aqueous Si-Ge scission with OH⁻ as the etching species (SiH(GeH3)(SiH3)-GeH3 cluster for SiGe), 3 additional explicit H₂O, etchant at 1 mol L⁻¹, associative reaction path by ωB97M-V/SMD//B3LYP-D4 (remark: this method missed its lab check) => Gibbs free energy of the reactant complex relative to the separated reactants at 25 °C 28.6 kJ mol⁻¹, relative Gibbs energy of TS1 (Si-O formation, 25 °C, separated reactants taken as zero) 51.9 kJ mol⁻¹, Gibbs free energy at 25 °C of adduct intermediate Int1 referenced to the infinitely separated reactants 24.2 kJ mol⁻¹, Gibbs free energy of the second intermediate (bond cleaved, new group on the central atom) relative to the separated reactants at 25 °C 22.7 kJ mol⁻¹, ΔG‡ for H transfer via TS3 measured from the separated reactants at 25 °C 33.1 kJ mol⁻¹, product-complex free energy at 25 °C, referenced to the free reactants -44.1 kJ mol⁻¹
extra carbon atom in an interstitial position near the SiO2/SiC(1-100) boundary (4H polytype), a-SiO2, 1.1 Å from interface 1, bonding 1 C + 1 O (charge +2) / 1 O (charge -2) by hybrid DFT (HSE06) (remark: one site in one model; one charge is only metastable; includes a wider rearrangement of the stack; its rebonding leaves an atom further out short of a bond; this method missed its lab check) => Fermi level above the amorphous SiO2 VBM at which charge states -1 and -2 have equal formation energy 5.65 eV, energy from the -1/-2 transition level up to the amorphous SiO2 CBM 1.83 eV